Computed values

diamond-cubic germanium
functional: GGA-PBE
relative energy ΔE vs. the lonsdaleite-type polymorph: -16.60 meV per atom